Simulation summary

At the DFT (r2SCAN) level, YCu3Se3 (space group R-3) shows a magnetization M of 0.00 μB per atom.
At the r2SCAN+rVV10 level, AgAuF6 (space group P21/c) shows a magnetization M of 0.00 μB per atom.
According to r2SCANh, Mg2SnSiP4 (space group I-4) has a magnetization M of 0.00 μB per atom.
At the DFT-PBE level, the thallium indium telluride TlInTe₂ (space group P4₂/mmc) shows a magnetization M of 0.00 μB per atom.
At the hybrid DFT (HSE06) level, the sodium lithium niobium oxide NaLi₂NbO₄ (space group Pnma) shows a magnetization M of 0.00 μB per atom.
According to DFT-PBE, the hafnium boride HfB (space group Pbam) has a magnetization M of 0.00 μB per atom.
According to r2SCAN+rVV10, the nickel platinum chloride NiPtCl₆ (space group R3̄) has a magnetization M of 0.00 μB per atom.
According to r2SCANh, the calcium mercury hafnium oxide CaHgHf₂O₆ (space group Pmn2₁) has a magnetization M of 0.00 μB per atom.